Calculated properties

DFT-r2SCAN gives an O atom (bonded to 2 Ga and 1 Zn; 1.69 Å from the defect) at an O vacancy (charge 0; the missing O was bonded to 2 Ga and 1 Zn; nearest metals Zn at 1.5 Å, Ga at 1.8 Å, Ga at 2.1 Å, Zn at 3.1 Å and Zn at 3.3 Å) in a-InGaZnO (In:Ga:Zn = 1:1:2) (remark: such values missed their lab check; a learned potential made the glass; includes a lasting rearrangement of the glass) a quadrupole coupling C_Q of ¹⁷O of 4.83 MHz and a field-gradient asymmetry η of 0.36.
PBEsol with a finer k-mesh on r2SCAN+rVV10 geometries gives a shorted capacitor of polar (Pca21) Hf0.5Zr0.5O2 (001) between Ti-ended TiC(111) electrodes (8 cation planes thick, ordered alloy, rock-salt TiC strained to fit the film, abrupt single-domain model, polarization counted from cubic fluorite) (remark: the same calculation in r2SCAN+rVV10 missed its lab check; includes any change in the interface's bonding) a change in the electron barrier on polarization switching (pointing away from the electrode minus toward it) of 0.40 eV.
r2SCAN+rVV10 predicts that one NO molecule in glassy SiO2 of low density (at rest in the lowest-energy site of one cell, centered 3.27 Å from the nearest atom of the pristine glass, shortest contact N–O 3.06 Å) (remark: the glass is a bond-switching model; the search can miss sites where the gas takes an electron or reacts) has a Bader charge of the molecule of -0.01 e, a share of the free molecule's spin that stays on it of 0.99, a bond length in the molecule of 1.165 Å, a largest displacement of an atom of the glass of 0.03 Å and a strain energy of the glass of 0.00 eV.
DFT-HSE06 predicts that an O vacancy with added H near the interface of SiO2 on the polar faces of 4H-SiC (0.7 Å into a-SiO2 from interface 2, SiO2/4H-SiC(000-1) (C face)) (remark: one site in one model; this method missed its lab check) has a transition level above valence band of 4H-SiC (+1/0) of 1.44 eV and a transition level above valence band of 4H-SiC (0/-1) of 2.71 eV.
rev-vdW-DF2//r2SCAN+rVV10 gives a neutral N atom on Si's site in clean Si(001)-2×1, with its top two layers of Ge (2.36 nm² cell) (remark: r2SCAN+rVV10 missed its lab check; includes a rearrangement of the surface) a segregation energy from the ninth atomic layer to the third atomic layer (under a dimer row) (negative if favourable) of -1.08 eV, a segregation energy from the ninth atomic layer to the fourth atomic layer (between the dimer rows) (negative if favourable) of -0.22 eV, a segregation energy from the ninth atomic layer to the fourth atomic layer (under a dimer row) (negative if favourable) of -1.07 eV and a segregation energy from the ninth atomic layer to the sixth atomic layer (negative if favourable) of -0.07 eV.
HSE06 on r2SCAN geometries predicts that an In atom (bonded to 4 O; to 6 O without the defect; 2.99 Å from the defect) at interstitial H (charge -1; as a hydroxyl; nearest metals Zn at 2.5 Å, In at 2.5 Å, In at 2.7 Å, In at 2.8 Å and In at 3.0 Å) in a-InGaZnO (In:Ga:Zn = 4:1:1) (remark: such values missed their lab check, which had only other elements; a learned potential made the glass; metals trap two of the electrons, and in HSE06 such forms are almost never as stable as charge +1; includes a lasting rearrangement of the glass) has a quadrupole coupling C_Q of ¹¹⁵In of -346 MHz.
RPBE on r2SCAN geometries gives Au_i in amorphous Ru50Zr50 (atom relaxed after insertion at the largest voids, unweighted mean over sites) (remark: the same calculation in r2SCAN missed its lab check; a learned potential made the glass; single hops understate the barrier to diffusion) a barrier of the easiest single hop of 0.92 eV.
DFT-HSE06 gives an S atom replacing the N of an N dangling bond backed by two Si, near the Si3N4 interface on polar GaN faces (2.7 Å into amorphous Si3N4 from interface 1 (Ga face, (0001), of GaN)) (remark: one site in one model; shallow levels aren't counted) a stable charge with the Fermi level at the VBM of GaN of 2 e and a stable charge with the Fermi level at the CBM of GaN of 0.00 e.
r2SCAN+rVV10 predicts that an AbA CaC AbA BcB CaC-stacked 5-layer MoSe2 (stacking listed bottom to top, anions in uppercase) (remark: not checked against measurements) has a mean electrostatic potential at layer 2's atoms minus layer 1's (from the bottom) of 54.2 mV, an electron transfer upward from layer 1 to layer 2 of -1.59 ×10¹² cm⁻², a mean electrostatic potential at layer 3's atoms minus layer 2's (from the bottom) of -48.0 mV, an electron transfer upward from layer 2 to layer 3 of 1.54 ×10¹² cm⁻², a mean electrostatic potential at layer 4's atoms minus layer 3's (from the bottom) of -50.0 mV and an electron transfer upward from layer 3 to layer 4 of 1.52 ×10¹² cm⁻².
PBEsol ΔSCF on r2SCAN+rVV10 geometries predicts that an I atom (bonded to Hf, and to Hf of the surface) of intact adsorbed HfI4 on fluorinated monoclinic HfO2(-111), with 18.3 F per nm² (coverage 0.76 per nm²) (remark: its lab check passed, but had no case like this; the surface is metastable, as it has a lower form; at best metastable, as a reacted form is lower; a bond of the surface opens) has a core-level I 3d5/2 binding energy (from the vacuum level of the adsorbate-free surface, calibrated to one measured line) of 625.44 eV.
RPBE on r2SCAN geometries predicts that Ag_i in amorphous TaB2 (atom relaxed after insertion at the largest voids, unweighted mean over sites) (remark: the same calculation in r2SCAN missed its lab check; a learned potential made the glass; other atoms move most in some hops; an estimate, as the glass settled further at some sites; single hops understate the barrier to diffusion) has a solution energy at the easiest hop's saddle (against bulk Ag) of 4.99 eV.
r2SCAN+rVV10 predicts that a surface Co atom (bonded to 9 Co, and to O of the adsorbate; level with the adsorbate-free surface's top heavy atom; one of 3 alike) beside reacted SOCl2 (split into S (on Co), O (on Co) and 2 × Cl (on Co)) on bare Co(0001) (coverage 1.19 per nm²) (remark: other products may be lower) has a shortest bond length Co-Co of 2.41 Å, a longest bond length Co-Co of 2.53 Å and a bond length Co-O (to the adsorbate) of 1.85 Å.
HSE06 on r2SCAN geometries predicts that an O atom (bonded to 1 In, 2 Ga and 1 Zn; 2.65 Å from the defect) at an O vacancy holding one H (charge -1; as H on metal; the missing O was bonded to 2 In and 1 Zn; nearest metals In at 1.8 Å, In at 1.9 Å, Zn at 2.2 Å, Ga at 2.8 Å and Ga at 3.0 Å) in amorphous InGaZnO4 (remark: such values missed their lab check; a learned potential made the glass; the structure isn't a minimum in HSE06; it may ionize in a larger cell; metals trap two of the electrons, and in HSE06 such forms are almost never as stable as charge +1) has a quadrupole coupling C_Q of ¹⁷O of -1.98 MHz.
transition-state theory with Eckart tunneling on ωB97M-V//ωB97X-D3(BJ) predicts that the protonolysis reaction RhCl3(g) + PH3(g) → Rh(PH2)Cl2(g) + HCl(g) (remark: this method missed its lab check on rates; in ωB97M-V at 300 °C it's limited by collisions, so only an upper bound; a ground state's spin is unsure; needs a change of spin, so may be far slower; overstated, as the saddle lies below the reactants) has a log10 of the rate constant in cm³ molecule⁻¹ s⁻¹ (100 °C, singlet path, high-pressure limit) of -9.4, a log10 of the rate constant in cm³ molecule⁻¹ s⁻¹ (200 °C, singlet path, high-pressure limit) of -9.3, a log10 of the rate constant in cm³ molecule⁻¹ s⁻¹ (300 °C, singlet path, high-pressure limit) of -9.3 and a log10 of the rate constant in cm³ molecule⁻¹ s⁻¹ (400 °C, singlet path, high-pressure limit) of -9.3.
PBE0-D3(BJ)/SMD//B3LYP-D4 with no outer waters predicts that the aqueous conversion of [Mg(C2O4)(OH)(H2O)3]⁻ (octahedral, singlet, ligand bound by 2 carboxyl O) to [Mg(C2O4)(OH)(H2O)]⁻ (tetrahedral, singlet, ligand bound by 2 carboxyl O) (balanced by liquid water; ligand, in any protonation state: oxalate) (remark: not checked against measurements) has a standard Gibbs energy change at 25 °C of 7.1 kJ/mol.
optB88-vdW//rev-vdW-DF2 gives the decomposition of chemisorbed or physisorbed HfH(NH2)Cl to surface-bound Hf(NH2)Cl and H on Hf/N-terminated HfN(100) (remark: this method puts whole depositions too far uphill) a reaction energy (each species adsorbed separately) of 0.30 eV.
LAK ΔSCF on r2SCAN geometries gives an O atom (neighbours Ga at 1.83 Å (which has 4 O), Zn at 2.00 Å (4 O), In at 2.11 Å (5 O); 2.72 Å from the defect) at an O vacancy (charge 0; the missing O was bonded to 2 In and 2 Zn; nearest metals Zn at 1.8 Å, In at 1.9 Å, Zn at 2.1 Å, In at 2.4 Å and Ga at 3.4 Å) in a-InGaZnO (In:Ga:Zn = 4:2:3) (remark: not checked against measurements; a learned potential made the glass) a core-level O 1s binding-energy shift (relative to its element's mean in the defect-free film) of -0.39 eV.
DD-RSH-CAM predicts that Hf on Ge's site in Ge4SeS3 (space group P-1) (an ordered alloy, on the 2i site with 3 S neighbours at a mean 2.44 Å) has a distance from the Hf atom to its nearest neighbour, S (charge +2) of 2.53 Å, a displacement of the Hf atom from the lattice site (charge +2) of 0.40 Å, a distance from the Hf atom to its nearest neighbour, S (charge +1) of 2.55 Å, a displacement of the Hf atom from the lattice site (charge +1) of 0.40 Å, a distance from the Hf atom to its nearest neighbour, S (charge 0) of 2.49 Å and a displacement of the Hf atom from the lattice site (charge 0) of 0.43 Å.
HSE06 on r2SCAN geometries predicts that an In atom (with a share of the trapped electrons; neighbours O at 2.08, 2.08, 2.19 and 2.25 Å; nearest metal In at 2.88 Å; 1.7 Å from the defect) at an O vacancy (charge 0; the missing O was bonded to 4 In; nearest metals In at 1.7 Å, In at 2.2 Å, In at 2.3 Å, In at 2.6 Å and In at 3.8 Å) in amorphous In2O3 (remark: such values missed their lab check, which had only other elements; a learned potential made the glass; it may ionize in a larger cell; includes a lasting rearrangement of the glass; the sign means little, as η is near 1) has a quadrupole coupling C_Q of ¹¹⁵In of -188 MHz and a field-gradient asymmetry η of 0.93.
DFT-r2SCAN gives a Ga-site vacancy close to the SiO2/GaN(1-100) interface (distance from interface 2 into GaN = 1.5 Å, 4 bonds to N) (remark: one site in one model; the same calculation in HSE06 missed its lab check) an effective correlation energy U (charge -1) of 0.45 eV.
DFT-r2SCAN gives an O atom (neighbours Ga at 1.87 Å (which has 5 O), Ga at 2.11 Å (3 O), In at 2.23 Å (6 O), In at 2.30 Å (5 O); 2.84 Å from the defect) at an O vacancy holding one H (charge -1; as H on metal; the missing O was bonded to 3 In and 1 Ga; nearest metals Ga at 1.9 Å, In at 2.4 Å, In at 2.6 Å, In at 2.7 Å and In at 3.1 Å) in In-Ga-O in the amorphous phase (In:Ga at. ratio 1:1) (remark: not checked against measurements; a learned potential made the glass; it may ionize in a larger cell; metals trap two of the electrons, and in HSE06 such forms are almost never as stable as charge +1; includes a lasting rearrangement of the glass; without the cell's charged background, about 0.2 eV higher per unit of positive charge; with the core hole its sign may differ) an initial-state O 1s binding-energy shift (relative to its element's mean in the defect-free film) of 0.53 eV and an initial-state O 1s binding-energy shift (relative to the same atom without the defect) of 0.86 eV.
r2SCAN on r2SCAN+rVV10 geometries predicts that a Cl atom (bonded to Cl, and to Zr of the surface; accepting an H bond from O) of intact adsorbed Cl2 on hydroxylated m-ZrO2(-111) at a bridging OH coverage of 4.5 nm⁻² (adsorbed at an areal density of 0.75/nm²) (remark: at best metastable, as a reacted form is lower; a bond of the surface opens) has a Bader charge of Cl (ground state) of -0.42 e.
r2SCAN+rVV10 predicts that an individual In atom on the (100) surface of Fe (remark: this method missed its lab check on metal adatoms) has an adsorption energy from the free atom (negative if bound) of -3.052 eV.
r2SCAN-D4/SMD//B3LYP-D4 gives NH3-assisted hydrolysis of the Si–Ge bond in the SiGe cluster model Si(OH)3-GeH3 in aqueous solution (associative pathway, 3 additional explicit waters, etchant concentration 1 mol/L) (remark: this method missed its lab check) a Gibbs energy of the product complex relative to the separated reactants (25 °C) of -76.0 kJ/mol.
harmonic transition-state theory on RPBE//rev-vdW-DF2 gives the surface reaction NH3_ads → NH2_ads + H_ads on Mo(321) with 6.3 × 10¹⁴ cm⁻² of preadsorbed I (lateral cell area: 1.11 nm²) (remark: the barrier may be too high, as the path starts above the reactants' lowest state; the layer rearranges into a higher form than its reference, and a lower one may exist; any barrier to entering the layer is left out) a log10 of the reaction probability per collision from the gas (300 °C, if the layer doesn't block it) of -10.6.
PBEsol ΔSCF on r2SCAN+rVV10 geometries gives a C atom (in C10H8Mg; bonded to H, 2 C and Mg; one of 5 alike) of reacted MgCp2 (split into C10H8Mg (on Ta) and 2 × H (on Ta)) on pristine tantalum (110) substrate (adsorbed at an areal density of 0.81/nm²) (remark: not checked against measurements; other products may be lower) a core-level C 1s binding-energy shift (relative to C bonded to H, 2 C and Mg in gaseous MgCp2, after adding the adsorbate-free surface's work function) of -0.72 eV.
ωB97X-D3(BJ) predicts that the gas-phase adduct of Si(CH3)2(OH)2 with H2O preceding protonolysis to Si(CH3)(OH)3 and CH4 (spin-zero state) has a Si-C distance (bond that the reaction breaks) of 1.86 Å, a Si-C Mayer bond order (bond that the reaction breaks) of 1.14, a H-O distance (bond that the reaction breaks) of 0.97 Å, a H-O Mayer bond order (bond that the reaction breaks) of 0.97, a Si-O distance (bond that the reaction forms) of 3.28 Å and a Si-O Mayer bond order (bond that the reaction forms) of 0.05.
DFT-PBEsol predicts that Ca-Sn co-doped wurtzite AlN with 25% Ca and 25% Sn on the cation sites (fully relaxed Al24Ca12Sn12N48 supercell, one special quasi-random structure) (remark: the gap is narrow, which makes responses unsure) has a longitudinal sound speed along c at open circuit of 7.30 km/s.
HSE06 ΔSCF on r2SCAN geometries predicts that a Ga atom (with a share of the trapped electrons; neighbours O at 1.85, 1.85 and 1.91 Å; nearest metal Zn at 2.72 Å; 1.6 Å from the defect) at an O vacancy (charge 0; the missing O was bonded to 1 In, 1 Ga and 1 Zn; nearest metals Ga at 1.6 Å, In at 1.6 Å, Zn at 2.0 Å, In at 3.3 Å and Zn at 3.4 Å) in amorphous In-Ga-Zn oxide (In:Ga:Zn = 2:1:2) (remark: not checked against measurements; a learned potential made the glass) has a core-level Ga 2p binding-energy shift (relative to its element's mean in the defect-free film) of -0.06 eV.
B3LYP-D4/C-PCM gives aqueous-phase scission of the scandium–nitrogen bond in ScCl2(H2O)-NHSc(OH)2(H2O) (a molecular model for ScN) by the F⁻ ion (3 additional explicit water molecules, 1 M etchant, pathway in which the metal first binds the incoming group) (remark: this method missed its lab check; the metal has fewer neighbors than in many solids, so may react far more easily than its film; the metal may hold too few waters; ωB97M-V's barriers on metals are below measured ones; forms with a further bridge, which can be much lower, were left out) a Gibbs energy rise at 25 °C (between the two points that set ωB97M-V's barrier) of 64.2 kJ/mol.
DFT-r2SCAN gives a Ga atom (bonded to 5 O at 1.84 to 2.12 Å) in a-InGaZnO (In:Ga:Zn = 1:4:1) (quenched sample no. 8, free of defects) (remark: such values missed their lab check; a learned potential made the glass) a quadrupole coupling C_Q of ⁷¹Ga of 9.1 MHz and a field-gradient asymmetry η of 0.81.
DFT-r2SCAN predicts that Fe diffusing by the vacancy mechanism in cubic gold dialuminide (space group Fm-3m) (on the Al sublattice, in a pair with one Al vacancy) (remark: not checked against measurements) has a solute-vacancy binding energy (positive if they attract) of 0.06 eV.